{"formula": "bare amorphous InGaZnO4", "case": "Ru atom (bonded to 10 C, and to In of the surface) of intact adsorbed RuCp2, coverage 0.86 per nm²", "xc": "r²SCAN ΔSCF on r²SCAN+rVV10 geometries", "remark": "its lab check passed, but had no case like this; one small patch, and a learned potential made the glass; its calibration, in a metal, may not carry over; a bond of the surface opens; less sure for a transition metal in a compound", "Ru 3d5/2 binding energy (referenced to the vacuum level of the adsorbate-free surface, calibrated to one measured line) [eV]": 287.42}
{"formula": "S on the W sublattice in 2D Janus WSSe (2H, free-standing monolayer)", "xc": "rev-vdW-DF2", "thermodynamically stable charge state with the Fermi level at mid-gap [e]": 0.00}
{"formula": "perovskite SrTiO3 with 2 interstitial H and 1 Sr vacancy in 4 formula units", "case": "lowest arrangement found, stress-free, space group Cm, pseudocubic axes a ≤ b ≤ c, single domain at 0 K and fixed strain", "xc": "DFT (LDA)", "remark": "the same calculation in r2SCAN+rVV10 missed its lab check; a very soft mode makes the permittivity uncertain along one axis; functionals disagree over twofold along one direction; the cell is polar, so this may be a frozen ferroelectric's response; omits the quantum motion that keeps real SrTiO3 non-polar", "minimum principal static relative permittivity": 31.4, "principal static dielectric constant ε_2 (ε_1 ≤ ε_2 ≤ ε_3)": 32.6, "largest eigenvalue of the static dielectric tensor": 1260}
{"formula": "rutile TiO2 with 1 Ti replaced by La and 1 O by Cl in a supercell of 8 formula units", "case": "lowest arrangement found, stress-free, space group Imm2, the ideal rutile cell's axes a ≤ b, single domain at 0 K and fixed strain", "xc": "DFT-PBEsol", "remark": "the same calculation in r2SCAN+rVV10 missed its lab check; a very soft mode makes the permittivity uncertain along one axis; the cell is polar, so this may be a frozen ferroelectric's response; undoped rutile TiO2 comes out much too soft", "mean zero-frequency dielectric permittivity ε(0)": 56.4, "static k-value in the a direction": 64.9, "b-axis static k value": 64.9, "static permittivity ε_c": 39.5}
{"formula": "Ir", "sg": "No. 225", "case": "freestanding 1.11-nm-thick (111)-oriented thin film, 5 atomic layers, with 7.8 O atoms/nm² adsorbed in an ordered layer on the top face, 300 K, current along [10-1]", "xc": "PBEsol on rescaled r²SCAN geometries", "remark": "not checked against measurements", "ballistic-limit G/W (chemical potential shift Δμ = -0.2 eV) [G₀/nm]": 20.6, "ballistic-limit G/W (chemical potential shift Δμ = -0.1 eV) [G₀/nm]": 20.8, "ballistic-limit G/W (chemical potential shift Δμ = +0.1 eV) [G₀/nm]": 19.9, "ballistic-limit G/W (chemical potential shift Δμ = +0.2 eV) [G₀/nm]": 17.9}
{"formula": "gas-phase dissociative electron attachment e⁻ + AlMe2(NCO) → AlMe(NCO)⁻ + CH3", "xc": "ωB97M-V//ωB97X-D3(BJ)", "remark": "not checked against measurements", "thermodynamic threshold (T = 0 K) [eV]": 2.06}
{"formula": "amorphous SiO2 film surface with an areal OH density of 4.1/nm²", "case": "reaction [CH3O3S]* + Hf(NMe2)4 → NMe2* + [CH3O3S]Hf(NMe2)3 (Hf(NMe2)4 = tetrakis(dimethylamido)hafnium) at a full inhibitor layer of methanesulfonic acid (bound by MeSO3H + OH* → CH3SO3* + H2O; 3.4 per nm²), less one molecule per cell,, 1.45 nm² cell, gas at 10 Pa", "xc": "transition-state theory on optB88-vdW//r²SCAN+rVV10", "remark": "not checked against measurements; a higher saddle may lie on the way; an unconfirmed saddle; one patch of a glass that a learned potential made; the slab has a lower form; with estimated vibrations", "log10 of the rate constant from the adsorbed state in s⁻¹ at 250 °C": 11.5}
{"formula": "sp²-bonded amorphous BN", "case": "one Xe atom, at one cell's lowest site, centred 3.09 Å from the nearest atom of the undisturbed glass, closest contact Xe to B 3.20 Å", "xc": "r²SCAN on r²SCAN+rVV10 geometries", "remark": "not checked against measurements; the glass is a bond-switching model", "dissolution energy (referenced to the free gas, negative if favorable) [eV]": 0.33}
{"formula": "beta-Ga2O3", "case": "Cu at the Ga position (Cu_Ga), on the Ga site with 6 O neighbours at a mean 2.00 Å, net spin 2 μB at charge 0 and 1 μB at charge -1", "xc": "r²SCAN + one-dimensional multiphonon theory with HSE06 coupling", "remark": "from an extrapolated curve; depends on where the coupling is taken; such values missed their lab check badly, and real capture can be far faster", "direct multiphonon electron capture cross-section at 300 K, charge state 0 [cm²]": 1.3e-16}
{"formula": "B4 Ir3 Zr1", "sg": "No. 176", "case": "r2SCAN structure", "xc": "r²SCAN + SOC", "areal ballistic conductance for transport normal to the (0001) plane [×10¹⁵ S/m²]": 0.512, "areal ballistic conductance for transport normal to the (10-10) plane [×10¹⁵ S/m²]": 0.283, "areal ballistic conductance for transport normal to the (11-20) plane [×10¹⁵ S/m²]": 0.282, "areal ballistic conductance for transport normal to the (10-11) plane [×10¹⁵ S/m²]": 0.475}
{"formula": "GaN, layered hexagonal, buckling suppressed by constraint, cation-site dopants Mg (8.33%) and Si (8.33%)", "case": "stress-free, one quasi-random Ga40Mg4Si4N48 cell", "xc": "DFT-r2SCAN", "remark": "not checked against measurements", "cell parameter a [Å]": 3.307, "cell parameter c [Å]": 4.638}
{"formula": "Ge-Si bond-breaking step in wet etching of SiGe (modeled by the GeH(SiH3)(OH)-SiH3 cluster) by liquid water", "case": "3 further explicit waters, in pure water, a second alternative to the lowest path found, direct path with no adduct", "xc": "r²SCAN-D4/SMD//B3LYP-D4", "remark": "this method missed its lab check; ωB97M-V's barriers for Ge and SiGe are far above those from measured etch rates", "Δ‡G at 25 °C (greatest increase from the reactants or any preceding local minimum) [kJ mol⁻¹]": 160.2}
{"formula": "the reaction cyclo[CH2CH2CH2CH2CH2CH]* → cyclo[CH2CH2CH2CH2CHCH]* + H* on Mo(111)", "xc": "rev-vdW-DF2", "remark": "this method missed its lab check", "transition-state energy relative to the adsorbed reactant [eV]": 0.38}
{"formula": "YCu2Si2", "sg": "I4/mmm", "case": "(110) top surface, current in that plane and perpendicular to [1-10], single crystal with fully diffuse surfaces", "xc": "r²SCAN + a Boltzmann size-effect model", "remark": "not checked against measurements; its bulk resistivity comes from a calculation that missed its lab check", "resistivity at 295 K for a film thickness of 5 nm [μΩ·cm]": 21.9, "resistivity at 295 K for a film thickness of 10 nm [μΩ·cm]": 16.2, "resistivity at 295 K for a film thickness of 20 nm [μΩ·cm]": 12.9}
{"formula": "Si(100)-(2×1), with one H on each dimer atom", "case": "MoCl5 adsorbed on a full inhibitor layer of butylphosphonic acid (bound by BuPO3H2 + H* → PC4H10O3* + H2; 5.1 per nm²), less one molecule per cell,, 1.18 nm² cell, gas at 10 Pa", "xc": "transition-state theory on optB88-vdW//r²SCAN+rVV10", "remark": "not checked against measurements; with estimated vibrations", "log10 of the equilibrium fractional coverage by the intact molecule at 400 °C, ignoring reactions": -6.9}
{"formula": "a-In–Ga–Zn–O with cation ratio In:Ga:Zn = 1:3:6", "case": "Zn atom (neighbours O at 1.90, 1.97 and 1.98 Å; nearest metal Ga at 2.79 Å; 1.99 Å from the defect) at an O vacancy (charge +1; the missing O was bonded to 1 Ga and 3 Zn; nearest metals Ga at 1.6 Å, Zn at 2.0 Å, Zn at 2.0 Å, Zn at 2.6 Å and Zn at 3.5 Å)", "xc": "LAK on r²SCAN geometries", "remark": "not checked against measurements; a learned potential made the glass; the isotropic part lacks core polarization; this form is never the stable one in HSE06", "⁶⁷Zn Fermi contact coupling constant [MHz]": 67.0, "⁶⁷Zn hyperfine tensor eigenvalue closest to zero [MHz]": 55.3, "intermediate-magnitude principal value of the ⁶⁷Zn hyperfine tensor [MHz]": 63.1, "principal ⁶⁷Zn HFCC (largest in magnitude) [MHz]": 82.7}
{"formula": "bare TiN(100) surface", "case": "reaction Ru(dmbd)(CO)3 → Ru(CO)3* + dmbd* (Ru(dmbd)(CO)3 = tricarbonyl(2,3-dimethylbutadiene)ruthenium) at a full inhibitor layer of acetic acid (bound by AcOH → C2H3O2* + ½ H2; 5.6 per nm²), 1.78 nm² cell, gas at 10 Pa", "xc": "transition-state theory on rev-vdW-DF2//r²SCAN+rVV10", "remark": "not checked against measurements; from a constrained structure, not a true saddle; its electronic state is in doubt; with estimated vibrations", "log10 of the rate constant from the adsorbed state in s⁻¹ at 250 °C": -31.2}
{"formula": "Pd2Al3", "sg": "P-3m1", "case": "Pd vacancy", "xc": "RPBE + dilute-defect thermodynamics", "remark": "not checked against measurements", "effective E_f of the defect in stoichiometric material at low T [eV]": 0.86}
{"formula": "wurtzite AlN with Mg on 4.17% of the cation sites and Si on 4.17% of the cation sites", "case": "stress-free, one quasi-random Al44Mg2Si2N48 cell", "xc": "DFT-r2SCAN", "remark": "the same calculation in r2SCAN+rVV10 missed its lab check", "thickness coupling coefficient kt² [%]": 6.4}
{"formula": "ferroelectric t-PbTiO3(001) (P4mm) between (001)-oriented platinum plates with no voltage across them", "case": "17 cation planes thick, ending in TiO2, fcc Pt strained to fit the film, abrupt single-domain model, with Hf in place of all the outermost cations at its top interface, polarized toward the top interface, planes counted from the interface that the polarization points away from", "xc": "r²SCAN+rVV10", "remark": "not checked against measurements", "layer-averaged cation Bader charge (cation layer 7) [e]": 2.28, "layer-averaged cation Bader charge (cation layer 8) [e]": 1.42, "layer-averaged cation Bader charge (cation layer 9) [e]": 2.28, "layer-averaged cation Bader charge (cation layer 10) [e]": 1.42, "layer-averaged cation Bader charge (cation layer 11) [e]": 2.28, "layer-averaged cation Bader charge (cation layer 12) [e]": 1.42}
{"formula": "asymmetric 33.6° grain boundary (-2 -13 5)/(-3 -3 2) (Σ33) in CsCl-type RuAl", "xc": "DFT-PBEsol", "remark": "not checked against measurements", "grain boundary energy per unit area [J/m²]": 1.67}
{"formula": "amorphous ternary oxide containing indium and zinc in a mole ratio of 1 to 3", "case": "O atom (bonded to 1 In and 3 Zn; 3.45 Å from the defect) at an O vacancy holding one H (charge -1; as H on metal; the missing O was bonded to 1 In and 3 Zn; nearest metals Zn at 1.5 Å, Zn at 1.7 Å, Zn at 1.8 Å, Zn at 2.6 Å and Zn at 2.9 Å)", "xc": "HSE06 on r²SCAN geometries", "remark": "such values missed their lab check; a learned potential made the glass; metals trap two of the electrons, and in HSE06 such forms are almost never as stable as charge +1", "NQCC C_Q for ¹⁷O [MHz]": -3.73}
{"formula": "surface reaction CH2OH_ads → CHOH_ads + H_ads on single-crystal Pt(111)", "xc": "harmonic transition-state theory on RPBE//rev-vdW-DF2", "log10 of the forward rate coefficient in s⁻¹ at 200 °C": 7.0, "log10 of the forward rate coefficient in s⁻¹ at 300 °C": 8.0, "log10 of the forward rate coefficient in s⁻¹ at 400 °C": 8.7, "log10 of the reverse rate constant in s⁻¹ at 300 °C, per site at unit coverages": 6.5}
{"formula": "Cl-covered Si(001)-(2×1) whose reaction site has one Ge atom directly underneath", "case": "reaction H2(g) + Cl* → H* + HCl(g) (exchange with a surface group; the two bonds swap partners) at a surface Si atom, 2.36 nm² cell", "xc": "r²SCAN+rVV10", "zero-point vibrational energy (ZPVE) correction to the barrier height, measured from the adsorbed state [eV]": 0.04, "ΔZPE of the transition state relative to the separated reactants [eV]": 0.08, "ZPE correction to the adsorption energy of the unreacted adsorbed state [eV]": 0.04, "change in the reaction energy on including ZPE, for separated reactants going to separated products [eV]": 0.08}